According to PBE, LuF3 in R-3, #148 has a total magnetic moment per atom of 0.00 μB per atom.
At the r2SCAN+rVV10 level, Co2OCl2 in P-3m1, #164 shows a total magnetic moment per atom of 0.00 μB per atom.
At the PBE level, AgSbF6 in Fm-3m, #225 shows a total magnetic moment per atom of 0.00 μB per atom.
At the r2SCAN level, K2Hf3ZrO9 in C2/m, #12 shows a total magnetic moment per atom of 0.00 μB per atom.
According to PBE, CaMn2As2 in P-3m1, #164 has a total magnetic moment per atom of 0.00 μB per atom.
At the r2SCAN+D4 level, H2SiO in Cmcm, #63 shows a total magnetic moment per atom of 0.00 μB per atom.
At the r2SCAN level, ThTi2N4 in I-42d, #122 shows a total magnetic moment per atom of 0.00 μB per atom.
According to r2SCAN, CsBaZrF7 in Cmcm has a total magnetic moment per atom of 0.00 μB per atom.
According to r2SCAN, Cu2MnFeS4 in P-421m, #113 has a total magnetic moment per atom of 0.12 μB per atom.
At the r2SCAN level, ZrPtGe in Pnma, #62 shows a total magnetic moment per atom of 0.00 μB per atom.
At the r2SCAN+D4 level, N4H9I3 in R3m, #160 shows a total magnetic moment per atom of 0.00 μB per atom.
According to r2SCAN+rVV10, Tl2Cd3Te4 in Ibam, #72 has a total magnetic moment per atom of 0.00 μB per atom.
According to r2SCAN, Na2PdH6 in Fm-3m, #225 has a total magnetic moment per atom of 0.00 μB per atom.
At the r2SCAN+rVV10 level, Na2AgI4 in P-1, #2 shows a total magnetic moment per atom of 0.00 μB per atom.
At the r2SCAN level, BaCr2F7 in C2, #5 shows a total magnetic moment per atom of 0.70 μB per atom.
According to r2SCAN+rVV10, Mg3HgSe4 in P-43m, #215 has a total magnetic moment per atom of 0.00 μB per atom.
At the PBEsol level, Nb4VS8 in P63/mmc (remark: the magnetic order is undecided) shows a total magnetic moment per atom of 0.12 μB per atom.
At the r2SCAN level, CrAsS in Pmn21, #31 shows a total magnetic moment per atom of 1.00 μB per atom.
At the r2SCAN+rVV10 level, KCuTi2Se4 in R-3m, #166 (remark: the magnetic order is undecided) shows a total magnetic moment per atom of 0.00 μB per atom.
According to r2SCAN, Sc2PtSn in Fm-3m, #225 has a total magnetic moment per atom of 0.00 μB per atom.
At the PBE level, Li4Rh7As6 in Im-3m, #229 shows a total magnetic moment per atom of 0.00 μB per atom.
At the PBE level, YCuS2 in R-3m, #166 shows a total magnetic moment per atom of 0.00 μB per atom.
At the r2SCAN+U level, Ag2MnF6 in P42/mnm, #136 shows a total magnetic moment per atom of 0.33 μB per atom.
At the r2SCAN level, NiBe3 in P63/mmc, #194 shows a total magnetic moment per atom of 0.00 μB per atom.